Calculated properties

NaV2F6 [C2/m, #12]
functional: r²SCAN+rVV10
calculated bandgap energy: 0.55 eV

Na2W4O13 [Cm, #8]
functional: r²SCAN+rVV10
volume per atom: 13.6 Å³/atom

LaCu2BS4 [Ama2, #40]
functional: r2SCAN
volume per atom: 17.9 Å³/atom

Pd4Ga [I4/m, #87]
functional: PBE
volumetric mass density: 10.88 g cm⁻³
energy above the convex hull of competing phases: 23 meV/atom
E_coh: 3.87 eV per atom
total DOS at the Fermi energy: 0.48 per eV per atom

Li2Gd3Mg13Ru2 [Pmmm, #47]
functional: r2SCAN
volume per atom: 21.9 Å³/atom

EuIn2 [Imma, #74]
functional: PBE
E_f: -0.47 eV per atom

K3Fe2O3(PO4) [Cm]
functional: PBE
largest atomic magnetic moment: 3.17 μB
magnetic polarization J: 0.00 T
energetic preference for ferromagnetism over the lowest-lying alternative ordering: -651 meV per magnetic atom

Ba4PbBi2O10 [I4/mmm, #139]
functional: r2SCAN
volume per atom: 17.1 Å³/atom

I6BrCl [P1, #1]
functional: G0W0 with the Wannier-Mott model (from r²SCAN)
remark: with the binding by the Wannier-Mott model
calculated optical gap E_opt from G_0W_0 plus the Bethe-Salpeter equation: 2.12 eV

Cs3ICl2 [P4/mmm, #123]
functional: r2SCAN
electronic contribution to the dielectric constant from r2SCAN: 2.95

Cs2Li2SiO4 [P-1, #2]
functional: r2SCAN
volumetric mass density: 4.30 g cm⁻³
energy above the convex hull of competing phases: -24 meV/atom
E_coh: 4.66 eV per atom

Sc2NiPtP2 [Pmc21, #26]
functional: r2SCAN
volume per atom: 14.8 Å³/atom

murdochite-type Ni6MnO8 [Fm-3m, #225]
functional: r²SCAN+U
largest atomic magnetic moment: 2.66 μB
magnetic polarization J: 0.24 T
energetic preference for ferromagnetism over the lowest-lying alternative ordering: -93.3 meV per magnetic atom

Sr3Mn3BiP3 [Fmmm, #69], transition: Néel
functional: r²SCAN linear response
θCW (linear response): -2933 K

Ba3(AsO4)2 [R-3m, #166], gap: HSE06, wavelength: 589, thickness: 500
functional: r²SCAN with independent particles and HSE06's gap, at long wavelengths
static refractive index in the independent-particle approximation: 1.79
zero-frequency birefringence at the independent-particle level: 0.013

GdRh2S [P4mm, #99]
functional: r2SCAN
largest atomic magnetic moment: 7.03 μB
magnetic polarization J: 1.16 T
abs(P(EF)): 4 %
energetic preference for ferromagnetism over the lowest-lying alternative ordering: 2 meV per magnetic atom

ZnIn2Te4 [I-4, #82]
functional: optB88-vdW
volumetric mass density: 5.55 g cm⁻³
experiment: density 5.83 g/cm³ (defect chalcopyrite)

Ba2AgAlS4 [P-1, #2]
functional: r²SCAN+rVV10
volume per atom: 25.4 Å³/atom

Zr3AlO [Pm-3m, #221]
functional: r2SCAN
volumetric mass density: 6.02 g cm⁻³
energy above the convex hull of competing phases: 156 meV/atom
E_coh: 5.97 eV per atom
total DOS at the Fermi energy: 1.01 per eV per atom

NbIBr3 [C2/m]
functional: r2SCAN
magnetization M: 0.00 μ_B/atom

Li4Ni3GaGe2 [R3m, #160]
functional: r2SCAN
volumetric mass density: 5.62 g cm⁻³
energy above the convex hull of competing phases: 32 meV/atom
E_coh: 3.44 eV per atom
total DOS at the Fermi energy: 0.43 per eV per atom

Zn2SiS4 [Pc, #7]
functional: PBE
calculated bandgap energy: 2.68 eV

K2MgCoF6 [P4/mmm, #123]
functional: r²SCAN+U
volumetric mass density: 3.51 g cm⁻³
energy above the convex hull of competing phases: 2 meV/atom

La4BiO4Br [C2/c, #15]
functional: r2SCAN
calculated direct band gap: 0.81 eV

CeOs2B2C [I4/mmm, #139]
functional: r2SCAN
volume per atom: 12.8 Å³/atom

NbVO4 [I-4]
functional: r²SCAN+rVV10
volumetric mass density: 5.24 g cm⁻³
energy above the convex hull of competing phases: 11 meV/atom
E_coh: 6.70 eV per atom

TaNbNi4 [P4/mmm], element: H
functional: r2SCAN
average binding energy of inserted H: -0.04 eV

MgScO2Cl [P2/m]
functional: r²SCAN+U
volumetric mass density: 3.31 g cm⁻³

Tl4BaSBr4 [I4/m, #87]
functional: DD-r²SCANH with spin-orbit coupling
calculated bandgap energy: 3.53 eV

Li2MnSe2 [Pmn21, #31]
functional: r²SCAN+rVV10
magnetization M: 0.00 μ_B/atom

LaRhSi [P213, #198]
functional: r²SCAN+rVV10
volumetric mass density: 6.93 g cm⁻³
energy above the convex hull of competing phases: -25 meV/atom
E_coh: 6.00 eV per atom
total DOS at the Fermi energy: 0.30 per eV per atom

MnVBO4 [Pnma, #62]
functional: a learned potential, on a structure that the potential relaxed and DFT didn't
mean atomic volume of the structure optimised with a machine-learned potential and not with DFT: 9.74 Å³/atom
MLIP formation energy (MLIP-relaxed structure, no DFT relaxation): -2.513 eV per atom
MLIP energy above competing phases (MLIP-relaxed structure, no DFT relaxation): 16 meV/atom